First-principles data

ordered Pt3Al0.5In0.5 (space group P4/mmm), P4/mmm order with 67% unlike pairs by AM05 → density of states within about 0.4 eV of the Fermi energy 0.648 states/eV per atom
Al2B5N4P3 (space group R3m) by r2SCAN+rVV10 → density of states within about 0.4 eV of the Fermi energy 0.102 states/eV per atom
PbCdLi2O4 (space group Imma), Imma order with 62% unlike pairs by DFT (r2SCAN) → density of states within about 0.4 eV of the Fermi energy 0.340 states/eV per atom, relative energy vs. P2/m ordering 103.3 meV atom⁻¹
PdCoB2 (space group P2_1/c), +2% uniaxial strain along [010] by DFT (r2SCAN) → density of states within about 0.4 eV of the Fermi energy 0.461 states/eV per atom
HfNb3O8 (space group Pmmm), on the lattice of Nb3VO8 by DFT (LDA) → density of states within about 0.4 eV of the Fermi energy 0.468 states/eV per atom
Fe3B (space group Pnma), +2% biaxial strain in the (010) plane by DFT (r2SCAN) → density of states within about 0.4 eV of the Fermi energy 0.508 states/eV per atom, spin polarization near EF -42.58 %, largest atomic spin magnetic moment 2.808 μ_B
SnPt3S4Se4 (space group P3m1), at 1 GPa by rev-vdW-DF2 → density of states within about 0.4 eV of the Fermi energy 0.216 states/eV per atom
AuIn3Sr4N4 (space group I4mm), +1.5% biaxial strain in the (001) plane by r2SCAN-L → density of states within about 0.4 eV of the Fermi energy 0.402 states/eV per atom